Calculated properties

| Compound | Space group | Case | Theory | Remark | Result |
|---|---|---|---|---|---|
| Re6IrCo | P4/mmm | at the lattice parameters of Mn6IrCo | DFT (PBEsol) | - | DOS within ~0.2 eV of EF 0.609 states/eV per atom |
| In4Sn4BiSb3 | Pm | - | r2SCAN meta-GGA | - | mean atomic volume 29.8 Å3/atom |
| MgPbSSe | R3m | -2.4% uniaxial strain along [0001] | PET-OMat-S (machine-learned potential) | - | mean atomic volume 23.6 Å3/atom |
| TiGeO4 | I-4 | +1.5% equibiaxial strain in (001), other strain components zero | r2SCAN meta-GGA | - | strain energy 0.568 meV per atom; avg. in-plane stress (+ = tension) 0.289 GPa |
| Hf3Ti2Se9Te | P3m1 | uniaxially strained by -1.5% along [11-20] | rev-vdW-DF2 | doubtful: the average over energy may be far from the value at the Fermi level itself, and can even change the other way | DOS within ~0.4 eV of EF 0.271 states/eV per atom |
| arsenopyrite-type iridium pernitride | - | uniaxially strained by +0.5% along [010] | r2SCAN meta-GGA | - | mean atomic volume 9.3 Å3/atom |
| MgCdBe2Se4 | P3m1 | - | HSE06 hybrid DFT | - | bulk modulus B0 61 GPa |
| CaMg6La | P-6m2 | - | MACE-MPA-0 (machine-learned potential) | - | bulk modulus B0 29 GPa |
| TiWAlC | P-6m2 | +1% [1-100] uniaxial strain, lateral dimensions fixed | PET-MAD-S 1.6 (machine-learned potential) | - | strain energy 1.206 meV per atom; longitudinal stress in uniaxial tension (+) or compression (−) 2.949 GPa |
| Mg3LaHf2 | P4/mmm | - | r2SCAN meta-GGA | - | formation energy per atom 0.13 eV atom⁻¹ |
| double perovskite barium indium niobate | - | - | DFT (PBEsol) | - | formation energy per atom -2.75 eV atom⁻¹ |
| FeCo2Te4 | C2/m | - | HSE06 hybrid DFT | - | max. atomic spin moment ms 2.073 Bohr magnetons |
| PbPtN | P42/mmc | - | r2SCAN meta-GGA | - | mean atomic volume 19.4 Å3/atom |
| YSb (yttrium antimonide) | Pm-3m | at the lattice parameters of LaSb | rVV10 | - | DOS within ~0.2 eV of EF 0.915 states/eV per atom |
| Mn2Rh4NiPd | Cmmm | - | PET-OMat-S (machine-learned potential) | without LO-TO splitting | maximum zone-center phonon frequency (no LO-TO splitting) 249 cm⁻¹ |
| C12H16Cl2AuN4O2 | P-1 | -0.8% biaxial strain in the (001) plane | optB88-vdW | - | calculated electronic band gap 0.00 eV |